Experimentally, BP (F-43m) has a band gap of 2.02 eV. BP (space group P63/mmc) was studied in HSEsol, where its theoretical band gap equals 0.36 eV. B2NP (space group R3m) was studied in HSE06@PBE, where its theoretical band gap equals 1.15 eV.